DFT results

Calculations on Ga₂Mn₆C (space group P4/mmm, tetragonal) with r2SCAN, quasi-harmonic to first order yield an average linear CTE at 300 K (r2SCAN) of 11.64 ppm/K, a linear thermal expansivity α averaged from 300 K to 1000 K using the r2SCAN meta-GGA of 12.5 ppm/K, a r2SCAN Grüneisen parameter γ at 300 K of 1.19 and a r2SCAN thermal pressure coefficient at 300 K of 3.34 MPa/K.
With AMSET without the carriers' screening of phonons (r2SCAN's bands fitted to HSE06's, with spin-orbit coupling), we obtain for RuTaSb (space group F4̄3m, cubic) a polar optical phonon (POP) fraction of intrinsic hole scattering at 600 K of 94 %, a thermoelectric power factor (PF) anisotropy ratio, best/worst axis, with hole doping optimized for the best axis (AMSET, T = 600 K) of 1.0, an AMSET best-axis power factor S²σ at optimal hole doping at 600 K of 74.3 μW/(cm K²), an electrical conductivity σ computed with AMSET for 10¹⁹ cm⁻³ hole doping at 600 K of 52 S/cm and a hole drift mobility μ computed using AMSET at a carrier density of 10¹⁹ cm⁻³ and 600 K of 32 cm2/V·s.
Calculations on Mg2Cd2TeSe3 (space group C2) with r2SCAN+rVV10 yield a largest principal value of the r2SCAN BTE lattice thermal conductivity tensor at 300 K of 4.63 W/(m K).
Calculations on a (1 3 2)-oriented surface of Zn₂MgTe₃ (space group Imm2, orthorhombic) with r2SCAN meta-GGA yield a γ_surf of 0.33 J m⁻².
Calculations on ScCu6Si2 (space group P-3m1) with r2SCAN meta-GGA yield a net magnetic moment μ of 0.00 Bohr magnetons per atom.
Calculations on SrCa3Hf4O12 (space group Pm) with r2SCAN meta-GGA yield an enthalpy of formation of -3.65 eV atom⁻¹.
Calculations on perovskite lanthanum tungsten nitride with r2SCAN meta-GGA yield a r2SCAN-BTE κl ∥ a at 300 K of 7.80 W/(m K), a κL along b at 300 K (r2SCAN, phonon BTE) of 7.80 W/(m K), a c-axis lattice thermal conductivity at 300 K from the Boltzmann transport equation with r2SCAN of 6.92 W/(m K), a r2SCAN BTE mean free path Λ50 at 50% thermal conductivity accumulation at 300 K of 15.8 nm, a κL (avg., isotopically pure, 300 K, r2SCAN-BTE) of 7.52 W/(m K) and a four-phonon contribution to the total scattering rate of heat-carrying phonons at 300 K (BTE, r2SCAN) of 5.9 %.
With r2SCAN+rVV10, we obtain for a (2 1 0)-oriented surface of BiCaLi (space group Pnma, orthorhombic) a VBM depth below vacuum of 4.22 eV.
Calculations on La3FeO6 (space group Cmc21) with r2SCAN meta-GGA yield a r2SCAN BTE mean free path Λ50 at 50% thermal conductivity accumulation at 300 K of 46.4 nm and a four-phonon contribution to the total scattering rate of heat-carrying phonons at 300 K (BTE, r2SCAN) of 6.3 %.
With r2SCAN meta-GGA, we obtain for gallium tantalate (GaTaO₄) (space group Cmmm, orthorhombic) (NSP calculation) a V/N of 10.9 Å^3/atom.
Calculations on SnBeAg₂S₄ (space group I4̄, tetragonal) with r2SCAN meta-GGA yield a r2SCAN electronic dielectric constant of 6.66.
Calculations on ZrCs₂Se₃ (space group Cmcm, orthorhombic) with r2SCAN meta-GGA yield a crystallographic density Dx of 4.32 g cm⁻³, a decomposition energy ΔEd (compound minus competing phases) of -72 meV atom⁻¹ and an E_coh per atom of 4.08 eV atom⁻¹.
Calculations on BiLa₃O₇ (space group Cmcm, orthorhombic) with r2SCAN meta-GGA yield a bulk modulus K of 135 GPa.
Calculations on Rb₂Sb₄S₇ (space group P1̄, triclinic) with HSE06 with spin-orbit coupling yield a minimum direct gap minus fundamental gap from HSE06 with spin-orbit coupling of 0.00 eV and a HSE06 band gap reduction due to spin-orbit coupling of 0.04 eV.
With HSE06 hybrid DFT, we obtain for Mg2(BO3)F (space group Pnma) a largest principal value of the lattice thermal conductivity tensor at 300 K (HSE06, phonon BTE) of 10.88 W/(m K).
Calculations on a (1 1 2̄)-oriented surface of ZrY₂O₅ (space group C2/c, monoclinic) with r2SCAN meta-GGA yield a VBM depth below vacuum of 5.99 eV.
Calculations on the (100) surface of Sr2ZnWO6 (space group P21/c) with r2SCAN meta-GGA (remark: perhaps lowered by a distortion) yield a γ_surf of 1.07 J m⁻².
Calculations on the (110) surface of Hf2Sb3Te (space group Pnnm) with r2SCAN+rVV10 yield a γ_surf of 0.79 J m⁻².
Calculations on V₂FeAg₃O₈ (space group C2/c, monoclinic) with HSE06 hybrid DFT yield a calculated Eg of 2.84 eV.
With HSE06 hybrid DFT, we obtain for ZnBa₂TeO₆ (space group C2/m, monoclinic) a calculated direct gap Eg^dir of 3.85 eV.
With Meep, on r2SCAN, we obtain for Al₂Sc (space group I4₁/amd, tetragonal) a wire-grid PER at 248 nm of 31.2 dB and a WGP transmission T (λ = 248 nm) of 49 %.
With r2SCAN meta-GGA, we obtain for Tl2In (space group Cmmm) a net magnetic moment μ of 0.00 Bohr magnetons per atom.
Calculations on CdCa₃Te₄ (space group P4̄3m, cubic) with HSE06, with r2SCAN's spin-orbit correction yield a calculated absorber energy bandgap (Eg) in the photodiode of 2.56 eV.
With r2SCAN meta-GGA, we obtain for Zr₂HfN (space group C222₁, orthorhombic) a bulk modulus K of 149 GPa.
With r2SCAN meta-GGA, we obtain for Ir₃NiSi₂ (space group P4̄m2, tetragonal) a shear modulus μ of 80 GPa and a Young modulus of 217 GPa.
Calculations on GaV₅C₂ (space group Immm, orthorhombic) with time-dependent LDA yield an energy loss at the strongest EEL peak by time-dependent density functional theory of 22.5 eV.
With r2SCAN meta-GGA, we obtain for a (2 1 0)-oriented surface of Sn₂AlZr₅ (space group I4/mcm, tetragonal) a work function Φ of 3.94 eV.
With HSE06 hybrid DFT, we obtain for BeGeAs₂ (space group I4̄2d, tetragonal) an ε∞ of 10.58, a frequency of the lowest Γ-point optical mode of 107 cm⁻¹ and a maximum zone-center phonon frequency with LO-TO splitting of 559 cm⁻¹.
With r2SCAN meta-GGA, we obtain for Zn₃Ni₂Ti₃ (space group P6̄2m, hexagonal) a shear modulus μ of 56 GPa and a Young modulus of 149 GPa.
Calculations on Mn₃NiY₄O₁₂ (space group P1̄, triclinic) with r2SCAN meta-GGA yield a V/N of 11.0 Å^3/atom.
In the lab, Sr3(PO4)2 (R-3m) shows a density of 4.53 g/cm³ (trigonal). Calculations on alpha-Sr3(PO4)2 (space group R-3m) with HSE06 hybrid DFT yield a calculated direct gap Eg^dir of 7.57 eV, a crystallographic density Dx of 4.49 g cm⁻³ and a decomposition energy ΔEd (compound minus competing phases) of -27 meV atom⁻¹.
With r2SCAN meta-GGA, we obtain for a (1 1 0)-oriented surface of Al₂SiS (space group I4̄2d, tetragonal) a γ_surf of 0.83 J m⁻².